Computed values

SiH3N(CH3)2 on the Si-terminated CoSi2(111) surface bearing 3.4 acetylacetonate ligands per nm², 1.49 nm² cell, acac: acetylacetonate | optB88-vdW//rev-vdW-DF2 (remark: the layer has a lower arrangement that the search missed; a rough estimate, and no saddle; the path's top lies elsewhere) | penetration barrier through the adlayer, relative to the gas-phase molecule: 0.75 eV
monoclinic (P21/c) ZrO2 with Y on 6.25% of the cation sites and H on 3.12% of the anion sites, stress-free, one quasi-random Zr30Y2O62H2 cell | LDA (remark: not checked against measurements) | calculated Eg (counting any defect levels): 3.73 eV
periclase (magnesia), Mn_Mg, charge 0, spin 5/2, about Oh symmetry, nucleus: O with 5 Mg at 2.06 to 2.11 Å and 1 Mn at 2.16 Å, 2.16 Å from the atom with the most spin, mean of 6 alike | HSE06 | isotropic hyperfine parameter a for ¹⁷O: -8.30 MHz | anisotropic ¹⁷O hyperfine coupling constant b (A∥ = a + 2b): -1.16 MHz | ¹⁷O NQCC: -0.29 MHz | asymmetry parameter η: 0.00 | N↑ − N↓ in the atom's Voronoi cell: 0.062 electrons | s-orbital spin population in the atom's PAW sphere: 0.005 electrons
atomic Zn adsorbed on Mo(110) precovered with 14.3 Zn per nm², 1.75 nm² cell | rev-vdW-DF2 | net Bader charge of the adsorbate: 0.01 e | ΔΦ_ads: -0.11 eV | upper end of the adsorbate's harmonic vibrational spectrum: 106 cm^-1